We ran r²SCAN on a dilute Mo dopant in Nb2C (Pnma, orthorhombic) (remark: it replaces Nb; with a chemical potential of -0.29 eV for the replaced atom) and found that its heat of solution from its element is 0.20 eV.